Within B3LYP-D4/C-PCM with no outer waters, [Sn(C₂H₃N₃)(OH)(H₂O)₂]⁺(aq) (distorted seesaw, singlet, ligand bound by 1 ring N, protonated at ring N; ligand, in any protonation state: 1,2,4-triazole) is found to have a Sn–N(ring) distance of 2.382 Å, a Sn–O_OH distance of 2.076 Å, a shortest Sn–OH2 bond length of 2.511 Å and a maximum Sn–O distance to coordinated water of 2.523 Å.